DFT results

Crystal; System; Theory; Remark; Binding energy (positive if they attract) (S_O(+6) + Cu_i(+2) → S_O–Cu_i(+8)) [eV]
baddeleyite-type hafnia; sulfur at the oxygen position next to a copper interstitial (S(O)–Cuᵢ); PBE0; "the host may rearrange around S_O–Cu_i(+8); S_O–Cu_i(+8) may not be converged; the host may rearrange around S_O(+6); S_O(+6) may not be converged; a level of S_O–Cu_i may be missing"; -2.25